vdW-DF2 predicts that VAu2 [Cmcm] has a mean density of states in a window of roughly ±0.4 eV centred on EF of 0.962 states/eV per atom, a spin polarization ratio near the Fermi energy of 63.83 % and a largest local spin magnetic moment μ_spin of 1.890 μB.
r2SCAN meta-GGA predicts that Hf6RuIn2 [P-62m] has a mean density of states in a window of roughly ±0.4 eV centred on EF of 0.947 states/eV per atom.
OFR2 gives neutral antisite Hf on the Nb sublattice (site 1 of 3) in HfNb3WC5 [R3m] (40-atom supercell) a mean density of states in a window of roughly ±0.4 eV centred on EF of 0.322 states/eV per atom.
r2SCAN meta-GGA gives Bi substituting for Sb in Hf6IrSb2 [P31m] (site fraction 1/6) a mean density of states in a window of roughly ±0.4 eV centred on EF of 0.568 states/eV per atom.
HISS predicts that RhZn7 [Fm-3m] has a mean density of states in a window of roughly ±0.4 eV centred on EF of 0.268 states/eV per atom.
HSE06 hybrid DFT gives Co substituting for Nb in delta′-niobium mononitride [P63/mmc] (site fraction 1/24) a mean density of states in a window of roughly ±0.4 eV centred on EF of 0.143 states/eV per atom, a spin polarization ratio near the Fermi energy of 6.33 %, a net spin magnetization integrated over the cell of 2.968 μB and a largest local spin magnetic moment μ_spin of 2.318 μB.
OFR2 predicts that Au substituting for Ni in RhNi2Zn3 [P4/mmm] (site fraction 1/8) has a mean density of states in a window of roughly ±0.4 eV centred on EF of 0.394 states/eV per atom.
DFT-LDA gives IrRhGe4 [Fddd] a mean density of states in a window of roughly ±0.4 eV centred on EF of 0.401 states/eV per atom.
DFT (PBEsol) gives Zr substituting for Hf (site 2 of 2) in Hf3TaRu4 [P4/mmm] (site fraction 1/12) a mean density of states in a window of roughly ±0.4 eV centred on EF of 0.607 states/eV per atom.
optB86b-vdW gives ZrWMo2S8 [P-6m2] a mean density of states in a window of roughly ±0.4 eV centred on EF of 0.151 states/eV per atom.
r2SCAN+rVV10+SOC gives Cl substituting for Se (site 2 of 3) in Y6AsSe5 [C2/m] (1 in 15) a mean density of states in a window of roughly ±0.4 eV centred on EF of 0.457 states/eV per atom.
r2SCAN meta-GGA gives a neutral Ta vacancy (site 1 of 3) in Ta3W3Mo [Cm] (28-atom cell) a mean density of states in a window of roughly ±0.4 eV centred on EF of 0.646 states/eV per atom.